First-principles data

Sb6S4Se2Te3, neutral antisite Sb on the S sublattice (Sb_{S}) (site 3 of 4) in a sheet, 30-atom supercell
functional: DFT (PBEsol)
remark: doubtful
electron work function: 4.97 eV

tetragonal Pd2Nb [I4/mmm, no. 139], (1 0 0) surface plane, film thickness 10.0 Å
functional: HSE06 hybrid DFT
electron work function: 4.30 eV